When the reaction Ru(CH2CHCH2)2(cod)* → Ru(CH2CHCH2)(cod)* + CH2CHCH2* on Ru(0001) precovered with 1.9 CH2CHCH2 per nm² (1.59 nm² cell, cod: 1,5-cyclooctadiene) is calculated with RPBE//rev-vdW-DF2 (remark: the path may rise further; a lower path may have been missed; any barrier to entering the layer is left out; only an estimate, as no saddle converged), the transition-state energy referenced to the vapour-phase reactant is 1.46 eV.
We ran hybrid DFT (HSE06) on O-vacancy defect near the interface of an amorphous Y$_{2}$O$_{3}$ film on amorphous SiO$_{2}$ (within a-Y$_{2}$O$_{3}$, 1.7 Å beyond interface 1, first shell of 4 Y) (remark: one site in one model; not converged with the cell's size; a lower structure may be missing; this method missed its lab check) and found that its effective Hubbard correlation energy U of the defect at charge +1 is -0.61 eV.
When the F$_\text{O}$-Mg$_\text{Hf}$ complex in orthorhombic hafnium oxide HfO$_{2}$ in #29 (charge 0, spin 1/2, on the O site with 3 Hf at a mean 2.10 Å, about C1 symmetry, nucleus: F with 2 Hf at 2.10 to 2.22 Å and 1 Mg at 2.33 Å, part of the defect, 3.06 Å from the atom with the most spin) is calculated with hybrid DFT (HSE06) (remark: this charge is never the stable one; the electron may be partly the host's own; in a test radical the isotropic part was over 25% off the all-electron value), the principal fluorine-19 hyperfine coupling closest to zero is -5.18 MHz, the middle-magnitude ¹⁹F HFC tensor principal component is -5.25 MHz, the ¹⁹F hyperfine A-tensor eigenvalue with the largest absolute value is 6.55 MHz and the A$_{FC}$^core(¹⁹F) is -1.16 MHz.
We ran DFT (r2SCAN) on an O atom (bonded to 1 Ga and 2 Zn at 1.81 to 1.92 Å) (the higher in coupling of 2 such) in a-GaZnO (Ga:Zn = 1:5) (pristine structure from quench run 6) (remark: such values missed their lab check; a learned potential made the glass) and found that its ¹⁷O C_Q is 4.29 MHz and its η$_{Q}$ is 0.31.